Simulation summary

Compound  Space group  System  Functional  Result
InAlLa4O  #107  -  vdW-DF-cx  density of states within about 0.4 eV of the Fermi level 0.985 states/eV per atom
Sc2SbBi  R-3m  -  DFT-r2SCAN  density of states within about 0.4 eV of the Fermi level 0.174 states/eV per atom
Zn3Rh2La  #191  -  r2SCAN+SOC  density of states within about 0.4 eV of the Fermi level 0.492 states/eV per atom
Al4La  #71  -  TM  density of states within about 0.4 eV of the Fermi level 0.482 states/eV per atom
GaCo2Sc3  #123  neutral V_Sc (13-fold site), periodic cell with 24 atoms  DFT-PBEsol  density of states within about 0.4 eV of the Fermi level 0.596 states/eV per atom; spin polarisation near the Fermi level 5.28 %; largest spin moment on one atom 0.436 μB
ordered Ta0.75Nb0.25Mo  #123  Zr_Ta (site 3 of 3), on 1 of 12 sublattice sites  GAM  density of states within about 0.4 eV of the Fermi level 0.909 states/eV per atom
Ti3Ag  P4/nmm  Li substituting for Ag, 1 in 8  DFT-r2SCAN  density of states within about 0.4 eV of the Fermi level 1.102 states/eV per atom
Cu7Ni  #10  -  DFT-HSE06  density of states within about 0.4 eV of the Fermi level 0.266 states/eV per atom
Ir2LaGe2  #129  neutral V_Ge (4-fold site), periodic cell with 30 atoms  HISS  density of states within about 0.4 eV of the Fermi level 0.406 states/eV per atom
Ir3Mo  #194  Zr_Ir, doped with 16.7% zirconium  DFT (LDA)  density of states within about 0.4 eV of the Fermi level 0.765 states/eV per atom
SrFe2PAs  I4mm  -  MS-B86bl  density of states within about 0.4 eV of the Fermi level 0.638 states/eV per atom
TaNb2Mo4W4  C2/m  -  DFT-PBEsol  density of states within about 0.4 eV of the Fermi level 0.462 states/eV per atom; energy of mixing from TaNb2W8 and TaNb2Mo8 in the C2/m structure -11.19 meV/atom
V2CSi  #194  neutral Si_V, periodic cell with 32 atoms  DFT-HSE06  density of states within about 0.4 eV of the Fermi level 0.362 states/eV per atom
Bi2AgPd9  #123  Co_Pd (site 2 of 4), on 1 of 18 sublattice sites  DFT-PBEsol  density of states within about 0.4 eV of the Fermi level 0.744 states/eV per atom; spin polarisation near the Fermi level -19.23 %; net spin moment of the cell 1.626 μB; largest spin moment on one atom 1.568 μB
Hf4SiN2  Cmcm  -  r2SCAN+SOC  density of states within about 0.4 eV of the Fermi level 0.344 states/eV per atom
V7Ti  #166  -  SOGGA  density of states within about 0.4 eV of the Fermi level 1.665 states/eV per atom
ZrZn3  P63/mmc  Sc substituting for Zr, 1 in 6  r2SCAN+SOC  density of states within about 0.4 eV of the Fermi level 0.381 states/eV per atom
Ga3Ru2Mg3  #189  neutral Ga_Mg, periodic cell with 24 atoms  DFT-HSE06  density of states within about 0.4 eV of the Fermi level 0.376 states/eV per atom
AlCoIrTa  #99  -  DFT-r2SCAN  density of states within about 0.4 eV of the Fermi level 0.582 states/eV per atom
AlMoTa2N2  #129  -  DFT-PBEsol  density of states within about 0.4 eV of the Fermi level 0.318 states/eV per atom
FeRuLaSi2  #119  Zr_La, on 1 of 5 sublattice sites  DFT-HSE06  density of states within about 0.4 eV of the Fermi level 0.396 states/eV per atom
Sr2Pd3CuZn4  P-4m2  Au substituting for Zn (site 3 of 3), 25% Au  vdW-DF-cx  density of states within about 0.4 eV of the Fermi level 0.338 states/eV per atom
NiRuSc2  #225  Zr_Sc, on 1 of 16 sublattice sites  r2SCAN+SOC  density of states within about 0.4 eV of the Fermi level 0.447 states/eV per atom
Fe7Ir  I4/mmm  neutral Fe vacancy (site 1 of 3), 32-atom cell  MS-B86bl  density of states within about 0.4 eV of the Fermi level 0.813 states/eV per atom; spin polarisation near the Fermi level 11.99 %; net spin moment of the cell 70.47 μB; largest spin moment on one atom 2.663 μB